Calculated properties

LDA gives tungsten molybdenum nitride (WMoN₂) (space group No. 25) (uniaxially strained by -0.75% along [100]) an average volume per atom of 9.8 Å³ per atom.